Calculated properties

HSE gives N at an interstitial site complexed with N at an interstitial site in monoclinic hafnium(IV) oxide (remark: N_i–N_i(+6) may not be converged) a total magnetization for charge state q = +6 of 0 μ_B. HSE gives C-site B complexed with C-site O in 3C-carborundum (F4̄3m, #216) a total magnetization for charge state q = +1 of 0 μ_B. HSE predicts that O-site N in indium gallium zinc oxide (InGaZnO₄) (P2/m, #10) (alloy in an ordered configuration) has a total magnetization for charge state q = 0 of 1 μ_B and a total magnetization for charge state q = -1 of 0 μ_B. HSE gives O-site C complexed with H at an interstitial site in ordered Hf₀.₅Zr₀.₅O₂ (Pc, #7) (alloy in an ordered configuration) a total magnetization for charge state q = +5 of 0 μ_B, a total magnetization for charge state q = +3 of 0 μ_B, a total magnetization for charge state q = +1 of 0 μ_B, a total magnetization for charge state q = -1 of 0 μ_B and a total magnetization for charge state q = -3 of 0 μ_B. HSE gives C on N's site next to C on N's site in wurtzite AlN (P63mc) a total magnetization for charge state q = 0 of 0 μ_B, a total magnetization for charge state q = -1 of 1 μ_B and a total magnetization for charge state q = -2 of 0 μ_B. HSE predicts that O-site C complexed with O-site N in α-quartz silicon(IV) oxide (P3₂21, #154) (remark: C_O–N_O(-3) may not be converged) has a total magnetization for charge state q = -3 of 0 μ_B. HSE gives substitutional Se complexed with Cl at an interstitial site in elemental silicon (Si) a total magnetization for charge state q = +1 of 0 μ_B and a total magnetization for charge state q = 0 of 1 μ_B. HSE predicts that As on C's site next to N on C's site in C (Fd-3m) has a total magnetization for charge state q = +2 of 0 μ_B, a total magnetization for charge state q = +1 of 1 μ_B and a total magnetization for charge state q = 0 of 0 μ_B. HSE gives C on O's site next to Si on In's site in bixbyite In2O3 (Ia-3) (remark: C_O–Si_In(+4) has rearranged away from the named sites) a total magnetization for charge state q = +4 of 1 μ_B. HSE predicts that Ga on Sb's site next to interstitial H in zinc-blende GaSb (F-43m) has a total magnetization for charge state q = -1 of 0 μ_B. HSE gives substitutional Ga complexed with substitutional Sb in germanium (Ge) a total magnetization for charge state q = 0 of 0 μ_B. HSE gives Zr-site Al complexed with O-site N in monoclinic zirconium(IV) oxide (remark: Al_Zr–N_O(+6) has rearranged away from the named sites; Al_Zr–N_O(+6) may not be converged) a total magnetization for charge state q = +6 of 0 μ_B. HSE predicts that Mg on Cu's site next to a vacancy of O in Cu2O (Pn-3m) (remark: Mg_Cu–v_O(0) has rearranged away from the named sites) has a total magnetization for charge state q = 0 of 1 μ_B. HSE gives Al-site Ti in α-aluminum(III) oxide (R3̄c, #167) a total magnetization for charge state q = +1 of 0 μ_B, a total magnetization for charge state q = 0 of 1 μ_B and a total magnetization for charge state q = -1 of 2 μ_B. HSE predicts that H at an interstitial site in rutile titanium(IV) oxide (remark: sensitive to the host's soft mode) has a total magnetization for charge state q = +1 of 0 μ_B and a total magnetization for charge state q = 0 of 1 μ_B. HSE gives H at an interstitial site in c-boron monoarsenide a total magnetization for charge state q = +1 of 0 μ_B, a total magnetization for charge state q = 0 of 1 μ_B and a total magnetization for charge state q = -1 of 0 μ_B. HSE gives Ca-site La complexed with a Ca-site vacancy in calcium difluoride (CaF₂) (Fm3̄m, #225) a total magnetization for charge state q = 0 of 1 μ_B and a total magnetization for charge state q = -1 of 0 μ_B. HSE predicts that S on As's site next to Si on Ga's site in zinc-blende GaAs (F-43m) has a total magnetization for charge state q = +2 of 0 μ_B, a total magnetization for charge state q = +1 of 1 μ_B and a total magnetization for charge state q = 0 of 0 μ_B. HSE predicts that B on Ga's site next to interstitial Be in wurtzite GaN (P63mc) has a total magnetization for charge state q = +2 of 0 μ_B and a total magnetization for charge state q = 0 of 0 μ_B. HSE gives Al on Si's site next to Hf on Si's site in beta-Si3N4 (P63/m) (remark: some electrons of Al_Si–Hf_Si(-2) may be the host's own) a total magnetization for charge state q = -2 of 1 μ_B. HSE gives Ga-site Ge complexed with Ga-site Zr in β-gallium sesquioxide (C2/m, #12) a total magnetization for charge state q = +2 of 0 μ_B. HSE predicts that a Si-on-Hf antisite complexed with a Si-on-Hf antisite in hafnium(IV) silicate (HfSiO₄) (I4₁/amd, #141) has a total magnetization for charge state q = +3 of 3 μ_B, a total magnetization for charge state q = +2 of 2 μ_B, a total magnetization for charge state q = +1 of 1 μ_B, a total magnetization for charge state q = 0 of 0 μ_B and a total magnetization for charge state q = -2 of 0 μ_B.